[DFT (PBE)] strontium selenogallate (space group P4/nbm, no. 125): atomic volume = 28 Å³ per atom
[hybrid DFT (HSE06)] InCdPbF₇ (space group Cm, no. 8): atomic volume = 16 Å³ per atom
[r2SCAN+rVV10] ThMgF₆ (space group R-3, no. 148), nonmagnetic calculation: atomic volume = 15 Å³ per atom
[r2SCAN+U] VNbOF₅ (space group I4mm, no. 107): calculated Eg (direct) = 1.09 eV
[hybrid DFT (HSE06)] NbScSrBaO₆ (space group I-4, no. 82): calculated Eg (direct) = 4.44 eV, theoretical density = 5.66 g cm⁻³, signed distance to the hull of all other phases (positive above) = 12 meV atom⁻¹
[r2SCAN+U+rVV10 fit to orders] ZnFeOCl3 (space group Pmm2), transition: Néel: θCW (fit to energies of magnetic configurations) = -631 K, magnon bandwidth W from a fit to the energies of magnetic configurations = 52 meV
[DFT (r2SCAN)] MgSrAsF (space group P4/nmm, no. 129): ion-clamped dielectric constant (r²SCAN) = 5.51
[hybrid DFT (HSE06)] ULi₄Rb₂O₆ (space group P-3m1, no. 164): calculated band gap Eg = 4.0 eV
[DFT (r2SCAN)] CaFe2S4 (space group P21/c): magnetic moment = 0.0 μB per atom
[DFT (r2SCAN)] Zn2Si2As3P (space group C2): theoretical density = 4.42 g cm⁻³, signed distance to the hull of all other phases (positive above) = 4 meV atom⁻¹, crystal binding energy relative to isolated atoms = 3.34 eV per atom
[DFT (r2SCAN)] Y3Ni13B2 (space group P6/mmm): enthalpy of formation = -0.4 eV per atom
[DFT (PBE)] cobalt metal (space group P-3m1, no. 164): largest atomic magnetic moment = 1.73 μB, magnetization = 1.75 T, Fermi-level spin polarization magnitude = 71 %, energy of the lowest non-ferromagnetic order relative to the ferromagnetic state = 58 meV per magnetic atom; vs measured: Co (hcp, P63/mmc): saturation magnetisation 1.817 T; Co (phase not stated): ordered moment 1.71 μB (for Co, spin moment, 3d plus 4s, neutron diffraction)
[r2SCAN+rVV10] UOBr (space group P4/nmm, no. 129): enthalpy of formation = -2.7 eV per atom
[DFT (r2SCAN)] PbInTi₆ (space group R-3m, no. 166): B0 = 106 GPa
[hybrid DFT (HSE06)] AlBaLiSb₂ (space group P3m1, no. 156): calculated Eg (direct) = 0.26 eV
[DFT (r2SCAN)] Cd₂BaLi₇ (space group P6/mmm, no. 191): calculated band gap Eg = 0.0 eV